Calculated properties

## SrTiO₃ (perovskite), (110) film clamped to the lattice of SrRuO3, space group Cc, pseudocubic axes a ≤ b
GGA-PBEsol results
remark: not checked against measurements; functionals disagree on how polar it is; the cell is polar, so this may be a frozen ferroelectric's response; omits the quantum motion that keeps real SrTiO3 non-polar
ionic polarization from formal charges: 14.3 μC/cm²

## dehydrated amorphous SiO₂ with strained, exposed Si sites and 1.4 free OH/nm², O atom (in CH3O3S; bonded to S, and to Si of the surface) of reacted MeSO3H (split into CH3O3S (on Si) and H (on O)), coverage 0.69 per nm²
r²SCAN on r²SCAN+rVV10 geometries results
remark: one small patch, and a learned potential made the glass; the surface is metastable, as it has a lower form; other products may be lower
Bader charge of O (ground state): -1.45 e
Bader charge of O (with the core hole, counting its charge): -0.83 e
adsorbate's gain of Bader electrons with the core hole (which overstates the charge transfer): 0.13

## dissociation of adsorbed IrH(PF₃)₂ into adsorbed Ir(PF₃)₂ and H on the Al/Ir-terminated IrAl(110) surface
r²SCAN+rVV10//rev-vdW-DF2 results
remark: this method puts whole depositions too far uphill
reaction energy (each species adsorbed separately): -0.36 eV

## transition state of the gas-phase reaction HF + Si(NH2)3 → H + SiF(NH2)3, doublet path; second reactant: a molecular model of a K centre, which is a threefold Si with an unpaired electron; surface modeled: silicon nitride
ωB97X-D3(BJ) results
H-F distance (breaking bond): 1.28 Å
H-F Mayer bond order (breaking bond): 0.38
Si-F distance (forming bond): 2.18 Å
Si-F Mayer bond order (forming bond): 0.34

## rutile GeO2 (P42/mnm), F on O's site, in its lowest form at each charge
DD-r²SCAN results
remark: not checked against measurements
lowest principal value of the elastic dipole (positive if it expands the crystal) (charge +1, Fermi level at the valence band top): -4.5 eV
middle principal value of the elastic dipole (positive if it expands the crystal) (charge +1, Fermi level at the valence band top): 3.1 eV
highest principal value of the elastic dipole (positive if it expands the crystal) (charge +1, Fermi level at the valence band top): 9.7 eV

## amorphous MoO₃, OH coverage 4.1 nm⁻² (native MoOx model), reaction [C2H3O2]* + HfCl4 → Cl* + [C2H3O2]HfCl3* at a full inhibitor layer of acetic acid (bound by AcOH + OH* → C2H3O2* + H2O; 4.1 per nm²), 1.46 nm² cell, gas at 10 Pa
transition-state theory on r²SCAN+rVV10 results
remark: not checked against measurements; a lower path may exist; a structure isn't fully relaxed; from a constrained structure, not a true saddle; one patch of a glass that a learned potential made; other bonds change too; the reference layer relaxed to a lower form; with estimated vibrations
Arrhenius activation energy of the reaction from the adsorbed state (250 °C): 0.89 eV
log10 of the prefactor of the reaction from the adsorbed state in s⁻¹ (250 °C): 13.1
log10 of the rate constant of the reaction from the adsorbed state in s⁻¹ (250 °C): 4.5
log10 of the forward rate per site in s⁻¹, ignoring the reverse reaction (250 °C): 3.8

## vacuum-separated ZrO₂ (100) slab containing 5 cation planes and constructed from the nonpolar orthorhombic structure (space group Pbcn), indexed on a 5.0 × 5.6 × 5.2 Å cell, bare
HSE06 on r²SCAN+rVV10 geometries results
remark: not checked against measurements; the Pbcn crystal isn't quite a minimum; it may have no barrier to the lower form; only metastable; the k-mesh can miss a band edge
ionisation energy (mean of both faces): 8.04 eV
electron affinity (mean of both faces): 2.99 eV
calculated band gap (counting any surface states): 5.06 eV

## the gas-phase dissociation Rh(acac)(C2H4)⁺ → Rh(acac) + C2H4⁺, acac: acetylacetonato
ωB97M-V//ωB97X-D3(BJ) results
remark: not checked against measurements; a ground state's spin is unsure; spin-contaminated
dissociation energy at 0 K: 4.96 eV